bare Au(111), ordered monolayer of the alcohol C10H5F17O (R-OH → RO* + ½ H2, R = 1H,1H,2H,2H-perfluorodecyl), 3.43 molecules per nm², 1 per cell / optB88-vdW on rev-vdW-DF2 geometries (remark: not checked against measurements; noisy by about 0.05 eV; without the herringbone reconstruction) / bare-substrate work function: 5.49 eV
layered hexagonal (held flat) AlN with Zn on 8.33% of the cation sites and Hf on 8.33% of the cation sites, clamped to the wurtzite phase's (0001) plane at +2% biaxial strain, one quasi-random Al40Zn4Hf4N48 cell / LDA (remark: the same calculation in HSE06 missed its lab check) / calculated band gap (counting any defect levels): 2.10 eV
Al(hfac) adsorbed on Al/Cu-terminated η2-CuAl(001) (axes b < c < a), hfac: hexafluoroacetylacetonate / rev-vdW-DF2 / q_ads (Bader): -1.45 e / ΔΦ_ads at an area of 1.48 nm² per adsorbate: 0.40 eV / highest-frequency harmonic mode of the adsorbate: 3105 cm⁻¹
HfZrO4 (HZO) (Pc), W–Al defect pair (W_Hf–Al_Hf), polar orthorhombic phase, Hf and Zr in alternate (001) planes, charge -2, spin 3/2, about C1 symmetry, nucleus: Al with 6 O at 1.87 to 2.12 Å, part of the defect, 3.71 Å from the atom with the most spin / PBEsol on HSE06 geometries (remark: the isotropic part lacks core polarization) / ²⁷Al isotropic hyperfine coupling constant: 2.15 MHz / ²⁷Al anisotropic hyperfine constant b (A∥ = a + 2b): 0.44 MHz
rutile stannic oxide (P42/mnm), Pd dopant on a Sn site, charge +1, spin 1/2, about C2v symmetry, nucleus: O with 1 Pd at 1.95 Å and 2 Sn at 2.27 Å, with the most spin / HSE / a_iso(¹⁷O): -57.9 MHz / ¹⁷O dipolar hyperfine coupling T (A∥ = a_iso + 2T): -116 MHz / oxygen-17 quadrupole coupling constant (QCC): -9.26 MHz / η_Q: 0.80 / integrated spin magnetization in the atom's Voronoi volume: 0.778 electrons / atomic s spin population ρ_s (PAW sphere): 0.013 electrons
chlorinated α-Al2O3(0001), with 5.1 terminal Cl and 5.1 bridging OH per nm², recoil ejection of AlCl from the surface, kick along the outward normal to the group fragment of 1 Al and 1 Cl as a whole, which has 3 Al-O bonds to the surface and whose Al lies 2.09 Å below the highest atom, 1.37 nm² cell at 0 K, one trajectory after a recoil of 20.64 eV / r2SCAN molecular dynamics / kinetic energy of the fragment of 1 Al and 1 Cl along the normal (at 6.78 fs): 18.70 eV / kinetic energy of the fragment of 1 Al and 1 Cl along the normal (at 13.74 fs): 15.01 eV / kinetic energy of the fragment of 1 Al and 1 Cl along the normal (at 21.14 fs): 11.40 eV / kinetic energy of the fragment of 1 Al and 1 Cl along the normal (at 30.76 fs): 7.97 eV / kinetic energy of the fragment of 1 Al and 1 Cl along the normal (at 41.26 fs): 6.60 eV / kinetic energy of the fragment of 1 Al and 1 Cl along the normal (at 53.26 fs): 5.69 eV
amorphous Ga-Zn oxide (Ga:Zn = 1:5), Zn atom (with a share of the trapped electrons; neighbours O at 1.92, 1.99 and 2.26 Å; nearest metal Zn at 2.49 Å; 3.47 Å from the defect) at interstitial H (charge -1; as a hydroxyl; nearest metals Zn at 2.4 Å, Zn at 2.4 Å, Zn at 2.5 Å, Ga at 2.6 Å and Zn at 2.8 Å) / r²SCAN (remark: such values missed their lab check; a learned potential made the glass; metals trap two of the electrons, and in HSE06 such forms are almost never as stable as charge +1) / QCC C_Q for Zn-67: 31.6 MHz / asymmetry parameter η of the electric field gradient tensor: 0.31
monoclinic-phase HfO2(010) capacitor with W(110) electrodes and 5.6 excess O atoms per nm², W atom (bonded to 10 W at 2.57 to 3.20 Å and 2 Hf at 3.22 to 3.56 Å; 2.0 Å from the defect's centre; in the electrode's outer plane) at an O vacancy (1.9 Å into the monoclinic HfO2(010) from the electrode's outer plane) in a stack / PBEsol ΔSCF on r2SCAN geometries (remark: atoms' shifts narrowly missed their lab check; one small model of the interface) / W 4f7/2 BE (vs. E_F, calibrated to one measured line): 30.74 eV / W 4f core-level shift (CLS) referenced to the mean binding energy within the electrode in the absence of the defect: -0.40 eV / initial-state contribution to the W 4f core-level shift relative to the mean line position inside the electrode without the defect: -0.29 eV / screening contribution to the W 4f binding-energy shift, referenced to the average inside the electrode of the defect-free stack: -0.11 eV